With DFT (PBEsol), we obtain for diffusion of the Al self-interstitial along the (211) twin boundary in θ-CuAl2 (remark: not checked against measurements; the defect's lowest form includes an antisite, and might come apart) a segregation energy from the same defect in bulk CuAl2 (negative if bound) of -0.70 eV.